{"formula": "c-[C(CHCH2)CCHCHCH]* + O* → c-[C(CHCH2)CCCHCH]* + OH* on Ru(10-15)", "xc": "optB88-vdW//rev-vdW-DF2", "remark": "the same calculation in rev-vdW-DF2 missed its lab check; the barrier may be too low, as DFT didn't follow the whole path", "activation energy relative to the separately adsorbed reactants [eV]": 1.74}
{"formula": "OH⁻-induced splitting of Ga(OH)2(H2O)-PH2 (GaP model cluster) at its Ga–P bond under aqueous conditions", "case": "no further explicit waters, etchant at 1 mol/L, hydrolysis", "xc": "r2SCAN-D4/SMD//B3LYP-D4", "remark": "this method missed its lab check; the change with temperature is unreliable; the metal has fewer neighbors than in many solids, so may react far more easily than its film; the metal may hold too few waters; with so few waters the separated reactants lie too high, so the etchant seems too reactive; ωB97M-V's barriers on metals are below measured ones", "common logarithm of the transition-state theory (TST) rate per bond per second in 1 molar etchant at 80 °C": -1.1}
{"formula": "gas-phase reaction MoO2I2 → MoO2I + I", "xc": "a collision-limit estimate on CCSD(T)//PBE0-D3(BJ) with Lindemann falloff", "remark": "not checked against measurements", "log10(k_max / s⁻¹) at 300 °C in 100 Pa N2, with k_max an upper bound on the rate constant": -10.3}
{"formula": "one H2S molecule on free-standing monolayer h-BN with a six-atom hole (one ring) whose 6 rim atoms each carry one H", "xc": "transition-state theory on rev-vdW-DF2 on r2SCAN+rVV10 geometries", "remark": "not checked against measurements; rough, by a factor of ten or more; no tunnelling", "log₁₀ of the per-pore translocation rate in s⁻¹ from gas at 25 °C and 1 bar": -29.2, "log₁₀ of the per-pore translocation rate in s⁻¹ from gas at 400 °C and 1 bar": -10.5}
{"formula": "isolated slab with 4 metal-atom layers built from bulk ferroelectric Pca21 Hf0.5Zr0.5O2 in the (001) orientation", "case": "polarization along the c axis, alternating Hf/Zr layers, per 26 Å² surface cell: 2 adsorbed H2O per side, 1 H⁺ moved from the positive to the negative side", "xc": "r2SCAN+rVV10", "remark": "not checked against measurements", "layer-averaged cation Bader charge (cation layer 1, numbered from the positive face of the polarisation) [e]": 2.68, "layer-averaged cation Bader charge (cation layer 2, numbered from the positive face of the polarisation) [e]": 2.67, "layer-averaged cation Bader charge (cation layer 3, numbered from the positive face of the polarisation) [e]": 2.67, "layer-averaged cation Bader charge (cation layer 4, numbered from the positive face of the polarisation) [e]": 2.68}
{"formula": "CNMe adsorbed on α-cristobalite SiO2(101) with 4.9 single silanols per nm²", "case": "adsorbed as the whole molecule, 0.61 per square nanometre", "xc": "ωB97M-V//r2SCAN+rVV10", "remark": "the same calculation in r2SCAN+rVV10 missed its lab check", "Ead (negative values indicate attraction to the surface) [eV]": -0.64}
{"formula": "reaction Ir(C2H4)2(acac)(g) + 47/2 H2O2(g) → Ir(s) + 9 CO2(g) + 31 H2O(g)", "case": "acac: acetylacetonate", "xc": "CCSD(T) with measured sublimation enthalpies", "enthalpy change of the reaction at 298 K [eV]": -78.97}
{"formula": "diamond cubic silicon", "case": "Nb_{Si} defect, charge 0, spin 1/2, about D2d symmetry, nucleus: Si with 4 Si at 2.35 to 2.36 Å, 3.84 Å from the atom with the most spin, mean of 4 alike", "xc": "hybrid DFT (HSE06)", "remark": "the isotropic part lacks core polarization", "eigenvalue of A(²⁹Si) closest to zero [MHz]": -1.20, "median-magnitude eigenvalue of A(²⁹Si) [MHz]": -1.64, "²⁹Si principal hyperfine coupling constant of largest magnitude [MHz]": -1.65}
{"formula": "reaction SiBr3Cl* → SiBr2Cl* + Br* on Si-terminated ZrSi2(021) (axes c < a < b)", "xc": "optB88-vdW//rev-vdW-DF2", "remark": "not checked against measurements", "reaction energy for separately adsorbed reactants and products [eV]": -1.77}
{"formula": "gas-phase reaction MoOCl3 → MoCl3 + O", "xc": "ωB97M-V//PBE0-D3(BJ)", "remark": "not checked against measurements", "bond dissociation energy at 298 K (as an enthalpy) [kJ/mol]": 565.7, "reaction Gibbs free energy at 298 K and 1 bar [kJ/mol]": 527, "reaction Gibbs free energy at 500 K and 1 bar [kJ/mol]": 500, "reaction Gibbs free energy at 700 K and 1 bar [kJ/mol]": 473}
{"formula": "rutile TiO2 supercell (8 formula units) with 3 Ce substituting for Ti", "case": "disorder modeled by one unstressed quasirandom cell, C2 space group, ideal rutile frame with b ≥ a", "xc": "DFT (LDA)", "remark": "not checked against measurements; undoped rutile TiO2 comes out much too soft; includes local shifts around the defects", "site-averaged Ti polar displacement δa [Å]": 0.160, "mean Ti polar displacement ⟨ub⟩ [Å]": 0.160, "site-averaged Ti polar displacement δc [Å]": 0.000}
{"formula": "neutral Nb atom interacting with a neutral Hg atom in vacuum", "case": "lowest electronic state obtained, classical binary collision, repulsive part of the potential only, energy in the centre-of-mass frame", "xc": "scalar-relativistic CCSD(T)", "remark": "not checked against measurements", "transport cross section at 100 eV [Å²]": 5.45, "transport cross section at 300 eV [Å²]": 3.50}
{"formula": "hole-induced peroxide defect (self-trapped holes, net charge +2) in amorphous In-Ga-Zn oxide of atomic ratio In:Ga:Zn = 4:1:1", "case": "on atoms within a few Å of an O site at the top of the valence band, originally bonded to Ga at 1.83 Å, Zn at 1.94 Å, Zn at 2.10 Å, In at 2.17 Å", "xc": "DFT (r2SCAN)", "remark": "a learned potential made the glass; not checked against measurements, and a related check on crystals missed; a single hole may be bound too weakly; one site in one model; includes a lasting rearrangement of the glass; a lower form of another sort isn't counted; the holes would rather be in the valence band", "effective Hubbard correlation energy U of the defect [eV]": -0.60}
{"formula": "R3m phase of InGaZnO4 with zirconium impurities occupying 6.25% of the indium lattice sites (7.7×10²⁰ per cm³)", "case": "crystalline, separate Ga and Zn layers, periodic dopants (q = 0), undoped r2SCAN cell, w/o SOC", "xc": "LAK on r2SCAN geometries", "remark": "not checked against measurements", "Fermi level relative to the conduction band minimum [eV]": 0.948}
{"formula": "CaF2-type nickel disilicide", "xc": "DFT (r2SCAN)", "remark": "not checked against measurements", "electron-phonon coupling parameter": 0.275, "λtr": 0.313, "logarithmic mean phonon energy, ω_log [meV]": 19.9}
{"formula": "rutile modification of TiO2", "case": "(100) film strained 25% of the way to the lattice of SnO2, space group Pnn2, the ideal rutile cell's axes", "xc": "r2SCAN+rVV10", "remark": "not checked against measurements; functionals disagree on how polar it is; the cell is polar, so this may be a frozen ferroelectric's response; undoped rutile TiO2 comes out much too soft", "P_ionic from formal oxidation states [μC cm⁻²]": 14.2}
{"formula": "Ni segregated at the Σ9 (221)[1-10] symmetric tilt grain boundary in fcc Rh", "case": "solute concentration at the boundary of 1 atom/0.87 nm²", "xc": "RPBE", "remark": "only its sign in r2SCAN was checked against measurements", "free-surface minus interface segregation energy per solute atom (Rice-Wang, negative = embrittling), with the most stable site on either fracture surface [eV]": -0.14}
{"formula": "Al substituting for Ru at the coincidence interface of RuAl(110) with Ti-terminated TiN(111)", "case": "one antisite atom per 1.64 nm², matched at 13:21 surface cells, rotated by 11.3°, TiN strained by 1.7% and -1.2%", "xc": "RPBE", "remark": "the same calculation in r2SCAN missed its lab check; an idealized interface, with no sites tried inside the TiN; the conductor would break within itself first", "change in work of separation per antisite atom from the Rice–Wang model, antisite on the TiN fracture surface, negative for embrittlement [eV]": 0.64}
{"formula": "OH-terminated m-HfO2(-111) (terminal OH: 2.3 nm⁻², bridging OH: 2.3 nm⁻²)", "case": "surface O atom (bonded to 2 Hf, and to Ta of the adsorbate; 0.6 Å below the adsorbate-free surface's top heavy atom) beside intact adsorbed TaCl5, surface coverage 0.76 nm⁻²", "xc": "r2SCAN ΔSCF on r2SCAN+rVV10 geometries", "remark": "its lab check passed, but had no case like this; a bond of the surface opens", "O 1s XPS binding energy referred to the vacuum level of the surface before adsorption and calibrated to a single measured peak [eV]": 535.89, "ΔEB(O 1s) relative to the substrate line [eV]": 0.68, "initial-state contribution to the substrate-referenced oxygen 1s binding-energy shift [eV]": 0.78, "relaxation contribution to the O 1s chemical shift with respect to the substrate peak [eV]": -0.10}
{"formula": "gas-phase ion-pair dissociation e⁻ + MoCl2I → MoClI⁺ + Cl⁻ + e⁻", "xc": "B2GP-PLYP-D3(BJ)//ωB97X-D3(BJ)", "remark": "not checked against measurements", "Eth (thermochemical, 0 K) [eV]": 8.70}
{"formula": "4H-SiC", "sg": "P63mc", "case": "Mo on C's site, on the 2b site with 4 Si neighbours at a mean 1.88 Å", "xc": "r2SCAN with HSE06 band edges", "remark": "less sure for a partly filled d or f shell; the host's gap may be too narrow", "double donor level (2+/+) above Ev [eV]": 1.30, "double donor level (2+/+) below Ec [eV]": 1.84, "donor level (+/0) above Ev [eV]": 1.81, "donor level (+/0) below Ec [eV]": 1.33, "acceptor level (0/-) above Ev [eV]": 3.02, "acceptor level (0/-) below Ec [eV]": 0.12}
{"formula": "reaction TiF4(g) + SiH3N(CH3)2(g) → Ti(N(CH3)2)F3(g) + SiH3F(g) (ligand exchange)", "xc": "transition-state theory with Eckart tunneling on ωB97M-V//ωB97X-D3(BJ)", "remark": "not checked against measurements; overstated, as the saddle lies below the reactants", "common logarithm of the high-pressure limiting rate coefficient in cm³ molecule⁻¹ s⁻¹ at 100 °C": -16.0, "common logarithm of the high-pressure limiting rate coefficient in cm³ molecule⁻¹ s⁻¹ at 200 °C": -15.8, "common logarithm of the high-pressure limiting rate coefficient in cm³ molecule⁻¹ s⁻¹ at 300 °C": -15.7, "common logarithm of the high-pressure limiting rate coefficient in cm³ molecule⁻¹ s⁻¹ at 400 °C": -15.5}
{"formula": "anatase TiO2 with magnesium replacing 1 of the titanium atoms and 1 magnesium interstitial in every 16 formula units", "case": "most stable configuration found, fully relaxed cell, orthorhombic Pmm2, parent anatase axes with a ≤ b", "xc": "DFT (LDA)", "remark": "not checked against measurements; the cell is polar, so this may be a frozen ferroelectric's response; includes local shifts around the defects", "P_ionic from formal oxidation states [μC cm⁻²]": 2.8}
{"formula": "amorphous indium zinc oxide with an atomic In:Zn ratio of 5:1", "case": "In atom (bonded to 5 O; 3.14 Å from the defect) at interstitial H (charge -1; as a hydroxyl; nearest metals In at 2.4 Å, In at 2.6 Å, In at 2.6 Å, In at 2.9 Å and In at 3.0 Å)", "xc": "HSE06 on r2SCAN geometries", "remark": "such values missed their lab check, which had only other elements; a learned potential made the glass; it may ionize in a larger cell; metals trap two of the electrons, and in HSE06 such forms are almost never as stable as charge +1; includes a lasting rearrangement of the glass", "C_Q(¹¹⁵In) [MHz]": 268}